{"formula": "gas-phase reaction GeCl3(NHEt) → GeHCl3 + HN=CHMe", "xc": "ωB97M(2)//PBE0-D3(BJ)", "remark": "not checked against measurements", "single-step barrier height in enthalpy at 298 K [kJ mol⁻¹]": 290.2}
{"formula": "the reaction AlH(acac)* → AlH* + acac* on Al-terminated RuAl(100)", "case": "acac: acetylacetonate", "xc": "RPBE//rev-vdW-DF2", "remark": "an earlier saddle may be higher; the saddle is mainly another motion than the bond's breaking", "reaction barrier measured from the adsorbed reactant [eV]": 1.24}
{"formula": "ScAl7N8", "sg": "Cm", "case": "C-for-N substitution, ordered alloy, Wyckoff position 4b coordinated by 3 Al and 1 Sc atoms at 1.91 Å on average", "xc": "DD-RSH-CAM", "remark": "this method missed its lab check", "ε(3+/4+) − Ev [eV]": 1.08, "Ec − ε(3+/4+) [eV]": 4.93, "ε(0/3+) − Ev [eV]": 1.33, "Ec − ε(0/3+) [eV]": 4.68, "ε(1−/0) − Ev [eV]": 3.02, "Ec − ε(1−/0) [eV]": 3.00}
{"formula": "second intermediate in the aqueous cleavage of the Hf-O bond of HfF3-OSi(OH)3 (a cluster model of a silicate of Hf) by F⁻", "case": "3 further explicit waters, etchant at 1 mol/L, a path on which the metal first binds the new group; at this point: with the bond whole and a new group other than water on the metal", "xc": "ωB97M-V/SMD//B3LYP-D4", "WBI of the Hf–O bond to the leaving group": 0.31, "net atomic charge of the hafnium centre from intrinsic atomic orbitals [e]": 1.86, "leaving-oxygen IAO charge [e]": -0.87}
{"formula": "gas-phase dissociative ionization e⁻ + SiI(NMe2) → Si(NMe2) + I⁺ + 2 e⁻", "xc": "B2GP-PLYP-D3(BJ)//ωB97X-D3(BJ)", "remark": "not checked against measurements", "0 K thermochemical limit for the reaction [eV]": 13.28}
{"formula": "HCO adsorbed on Ru(0001) precovered with 1.9 (EtCp) per nm²", "case": "1.59 nm² cell", "xc": "optB88-vdW//rev-vdW-DF2", "remark": "the same calculation in rev-vdW-DF2 missed its lab check on clean surfaces; an adsorbed state may be short-lived; the clean surface's cell may differ in width", "weakening of adsorption relative to the clean surface (positive if weaker) [eV]": 0.04}
{"formula": "InGaZnO4 (amorphous)", "case": "In atom (bonded to 5 O; 3.38 Å from the defect) at an O vacancy holding one H (charge -1; as H on metal; the missing O was bonded to 2 In and 1 Ga; nearest metals Ga at 2.1 Å, Ga at 2.3 Å, In at 2.6 Å, In at 2.8 Å and In at 3.5 Å)", "xc": "r²SCAN", "remark": "not checked against measurements; a learned potential made the glass; it may ionize in a larger cell; metals trap two of the electrons, and in HSE06 such forms are almost never as stable as charge +1; without the cell's charged background, about 0.2 eV higher per unit of positive charge; with the core hole its sign may differ", "initial-state ΔBE(In 1s) vs. the In mean in the defect-free film [eV]": -0.18, "initial-state In 1s core-level binding energy shift relative to the same atom in the defect-free structure [eV]": 0.02}
{"formula": "rhombohedral YOF", "case": "C-for-O substitution", "xc": "r²SCAN", "net atomic charge of C from Bader analysis, defect charge state +6 [e]": 2.28, "net atomic charge of C from Bader analysis, defect charge state +4 [e]": 1.06, "net atomic charge of C from Bader analysis, defect charge state +2 [e]": -0.16, "net atomic charge of C from Bader analysis, defect charge state +1 [e]": -0.73, "net atomic charge of C from Bader analysis, defect charge state 0 [e]": -1.27, "net atomic charge of C from Bader analysis, defect charge state -1 [e]": -1.71}
{"formula": "gas-phase reaction BMe2(iBu) → BMe2 + iBu", "xc": "a collision-limit estimate on ωB97M(2)//PBE0-D3(BJ)", "remark": "not checked against measurements", "upper bound on log10(k∞/s⁻¹) at 200 °C": -26.8, "upper bound on log10(k∞/s⁻¹) at 300 °C": -18.6, "upper bound on log10(k∞/s⁻¹) at 400 °C": -12.8}
{"formula": "amorphous oxide of Ga and Zn in the atomic ratio 1:1", "case": "O atom (of a hydroxyl; neighbours Ga at 1.90 Å (which has 4 O), Zn at 2.14 Å (4 O), Zn at 2.33 Å (4 O); H at 0.989 Å; 0.99 Å from the defect) at interstitial H (charge +1; as a hydroxyl; nearest metals Ga at 2.4 Å, Ga at 2.6 Å, Zn at 2.6 Å, Zn at 2.6 Å and Zn at 2.6 Å)", "xc": "r²SCAN", "remark": "not checked against measurements; a learned potential made the glass; includes a lasting rearrangement of the glass; without the cell's charged background, about 0.2 eV higher per unit of positive charge; with the core hole its sign may differ", "initial-state ΔBE(O 1s) vs. the O mean in the defect-free film [eV]": 0.66, "initial-state O 1s core-level binding energy shift relative to the same atom in the defect-free structure [eV]": 0.48}
{"formula": "H interstitial in amorphous In-Ga-Zn-O (In:Ga:Zn = 5:1:6)", "case": "defect charge -1, In–H bond of 1.83 Å, H to nearest O 2.46 Å", "xc": "r²SCAN", "remark": "a learned potential made the glass; this method's wavenumbers just missed their lab check", "top harmonic frequency among the H vibrations [cm^-1]": 1398, "Bader charge on H [e]": -0.44}
{"formula": "the reaction Al(Me-amd)(CH3)2* → Al(CH3)2* + Me-amd* on Rh(111)", "case": "Me-amd: N,N'-dimethylacetamidinate", "xc": "r2SCAN+rVV10//rev-vdW-DF2", "remark": "the same calculation in rev-vdW-DF2 missed its lab check; the slab's lower magnetic state isn't used", "reaction barrier measured from the adsorbed reactant [eV]": 0.38, "apparent activation energy relative to the gas-phase reactant [eV]": -2.64}
{"formula": "tetragonal BaTiO3", "sg": "P4mm", "case": "La on Ba's site, with the pure elements as reservoirs", "xc": "rev-vdW-DF2 with HSE06 band edges", "remark": "the perfect host is probably unstable at 0 K; not checked against measurements", "ΔHf (EF = E_VBM + Eg/2) [eV]": -2.29, "stable charge state q at midgap EF [e]": 1}
{"formula": "Ti2Ag", "sg": "I4/mmm", "case": "r2SCAN structure", "xc": "r2SCAN + spin-orbit coupling", "vF (Fermi-surface average) [×10⁵ m/s]": 4.67}
{"formula": "Zn atom inserted into amorphous AlN", "case": "mean of per-cell minimum-energy sites", "xc": "r2SCAN+rVV10 on r2SCAN geometries", "remark": "not checked against measurements; a learned potential made the glass", "ε(0/2+) − Ev [eV]": 1.29}
{"formula": "amorphous In-Ga oxide (In:Ga = 1:5)", "case": "Ga atom (neighbours O at 1.90, 1.90, 1.97, 1.99 and 2.02 Å; nearest metal Ga at 2.88 Å; 5.86 Å from the defect) at an O vacancy holding one H (charge 0; as H on metal; the missing O was bonded to 3 Ga; nearest metals Ga at 1.7 Å, Ga at 1.9 Å, Ga at 2.2 Å, In at 3.1 Å and Ga at 3.4 Å)", "xc": "r²SCAN", "remark": "a learned potential made the glass; this form is never the stable one in HSE06", "s contribution to the local spin moment in the PAW sphere [electrons]": 0.009, "α minus β p-electron population in the atom's PAW sphere [electrons]": 0.007, "d-projected spin population within the atomic PAW sphere [electrons]": 0.001}